First-principles data

HISS run on HfZrO4 [Pc], C on O's site, on the O site with 2 Hf + 2 Zr neighbours at a mean 2.19 Å, net spin 1 μB at charge +3 and 0 μB at charge +2 (remark: it has rearranged away from the named sites; the host also self-traps holes; such values missed their lab check) finished: emission width at 0 K (hole capture at charge +2) = 0.54 eV